Calculated properties

compound & space group & case & theory & remark & closest Ti···Ti contact [Å] & minimum Ti–Si nearest-neighbor distance [Å] & closest Si···Si contact [Å] \\
\hline
orthorhombic Si2 Ti1 & Fddd & randomly located silicon vacancy defects (V_Si), 11.9 per 100 lattice sites, or 18% of the Si sites & GGA-PBEsol & the lattice partly rebuilt itself on relaxing; a cell changed shape, which a film might not allow; not fully relaxed & 2.46 & 2.39 & 2.28 \\